Calculated properties

We ran MACE-MPA-0 (machine-learned potential) on Ti2FeIr2NiAl2 (space group P-4m2) and found that its lowest ω_opt(Γ) (< 0 if imaginary) is 103.4 cm-1.
When ordered Mg₀.₄Zn₀.₆Se (space group I4̄m2, no. 119) is calculated with DFT (r2SCAN), the volume per atom is 24.1 Å^3/atom.
When Au₂AgZn (space group P4/mmm, no. 123) is calculated with vdW-DF3-opt2, the theoretical energy band gap is 0.00 eV.
When Ba4BiAsO8 (space group Cmmm) (-1.5% uniaxial strain along [100]) is calculated with DFT (PBEsol), the lowest ω_opt(Γ) (< 0 if imaginary) is -57.38 cm-1.
When Zr₂Ru₃Si (space group R3̄m, no. 166) is calculated with DFT (PBEsol) (remark: without LO-TO splitting), the highest Γ-point phonon frequency is 439 cm-1.
When Sc₂AlN₃ (space group Cmcm, no. 63) is calculated with DFT (r2SCAN), the D_calc is 4.203 g/cm^3, the avg. NN distance r_NN is 2.086 Å, the lattice parameter a is 4.424 Å, the b-axis length is 12.90 Å, the c-axis lattice parameter is 4.401 Å and the mean bond length between the Al site and its 6 nearest neighbours is 2.150 Å.
We ran hybrid DFT (HSE06) on SrCa₂F₆ (space group P3̄1m, no. 162) (+0.8% biaxial strain in the (0001) plane) and found that its (0001) out-of-plane strain is -1.414 %.
When Ta₃Pb (space group P4/mmm, no. 123) is calculated with DFT (PBEsol), the theoretical energy band gap is 0.00 eV. Experiment gives Ta3Pb (Pm-3n) a band gap of 0 eV (a metal, no gap).
We ran DFT (PBEsol) on B₃N₂P (space group I4̄m2, no. 119) and found that its elastic stiffness constant C33 is 567.1 GPa, its elastic stiffness constant C44 is 292.1 GPa, its Voigt-Reuss-Hill Poisson ratio ν_VRH is 0.147, its calculated Vickers hardness (empirical relation) is 38.13 GPa, its longitudinal sound velocity v_l (polycrystalline) is 13.54 km/s and its transverse sound velocity v_t of the polycrystalline aggregate is 8.709 km/s.
We ran HSE12 on ordered In₀.₅Al₀.₅S (space group Pnma, no. 62) (on the lattice of InAlSe2) and found that its theoretical energy band gap is 1.97 eV.
We ran MACE-MPA-0 (machine-learned potential) on YNi₄Si (space group Cmmm, no. 65) and found that its E_form is -0.60 eV per atom.
When SrCuIn (space group C2/m, no. 12) is calculated with PET-OMat-S (machine-learned potential), the E_form is -0.27 eV per atom.
When ReAlSn (space group I4mm, no. 107) is calculated with PET-OMat-S (machine-learned potential), the E_form is 0.00 eV per atom.
When trigonal BaSi2 (space group P-3m1) (-1.5% biaxial strain in the (0001) plane) is calculated with DFT (r2SCAN), the near-Fermi-level density of states (DOS, window half-width ≈ 0.2 eV) is 0.275 states/eV per atom, the Fermi-surface average of v_F is 5.758 10⁵ m/s, the directionally averaged bare plasma frequency is 3.375 eV, the ω_p (basal plane) is 3.553 eV, the c-axis unscreened plasma energy is 2.986 eV and the product of resistivity and electron mean free path, averaged over directions is 29.04 10⁻¹⁶ Ω m².
We ran hybrid DFT (HSE06) on Mg2Ir3Sb (space group P-3m1) and found that its bulk modulus K is 193 GPa.
We ran DFT (PBEsol) on MgZr₄Cu (space group P4/mmm, no. 123) (remark: without LO-TO splitting) and found that its highest Γ-point phonon frequency is 226 cm-1.
We ran vdW-DF-cx on BeHg₂Zn₂Se₅ (space group I4̄m2, no. 119) and found that its E_form is -0.44 eV per atom.
When RbKS (space group P4/nmm, no. 129) is calculated with RS-DDH, the theoretical energy band gap is 4.02 eV.
When Co₂PtNi (space group I4/mmm, no. 139) (-3% biaxial strain in the (100) plane, other dimensions held) is calculated with HISS, the magnetization M is 1.40 μB per atom.
When Zr₂GaP (space group Cmcm, no. 63) is calculated with DFT (r2SCAN), the near-Fermi-level density of states (DOS, window half-width ≈ 0.2 eV) is 0.392 states/eV per atom.
When MgZn₂S₂Se (space group P3m1, no. 156) is calculated with PET-MAD-S 1.6 (machine-learned potential), the volume per atom is 21.6 Å^3/atom.
We ran hybrid DFT (HSE06) on AuTaO₃ (space group R3̄c, no. 167) and found that its lowest ω_opt(Γ) (< 0 if imaginary) is -66.44 cm-1.
We ran DFT (PBEsol) on CrMoPd₈ (space group P4/m, no. 83) (remark: not the ground state) and found that its transverse sound velocity v_t of the polycrystalline aggregate is 2.683 km/s and its Debye temperature from elastic constants is 367.9 K.
When ordered Nb₀.₅Ta₀.₅Al (space group Cmmm, no. 65) is calculated with hybrid DFT (HSE06), the volume per atom is 16.6 Å^3/atom.